Calculated properties

- low quartz (silicon dioxide), (0001) facet, 9.1 Å thick film: PBEsol electron affinity 4.7 eV; vs observed: SiO2 (amorphous): electron affinity 0.9 eV (298 K)
- Si6C5Ge (P1), As substituting for Ge, 1 in 4: PBEsol near-Fermi-level density of states (DOS, window half-width ≈ 0.4 eV) 0.099 states/eV per atom
- TiZrP2Cl2 (#6): rVV10 ΔHf -1.2 eV per atom
- ReHfS2Se2 (#187), neutral selenium-site vacancy, supercell of 24 atoms: LDA near-Fermi-level density of states (DOS, window half-width ≈ 0.4 eV) 0.541 states/eV per atom
- dinickel boride (Ni2B) (#140), (100) facet, 7.4 Å thick film: LDA surface formation energy 3.4 J/m^2
- Ba2AlAs (barium aluminum arsenide) (#38), (010) facet, 10.2 Å thick film: SevenNet-l3i5 (machine-learned potential) surface formation energy 0.3 J/m^2
- WSTe (#160), 2D slab, 1L nanosheet: r2SCAN (remark: doubtful) valence band maximum below the vacuum level 5.9 eV
- 1T-titanium ditelluride, 2D slab, 3 ML: rev-vdW-DF2 near-Fermi-level density of states (DOS, window half-width ≈ 0.2 eV) 0.478 states/eV per atom
- rutile germanium oxide (#136), (100) facet, 6.6 Å thick film: HSE03 electron affinity 5.8 eV
- HfNiSi (hafnium nickel silicide) (#216): GW (G₀W₀@PBE) theoretical band gap 1.2 eV
- Ba4Se3S (#221): PBEsol+D3 bulk modulus B0 43 GPa
- NbLaN2Cl2 (#160): PET-OMat-S+D3(BJ) (machine-learned potential) bulk modulus B0 46 GPa